We ran hybrid DFT (HSE06) on molybdenum pentafluoride (No. 57) and found that its calculated band gap is 2.48 eV.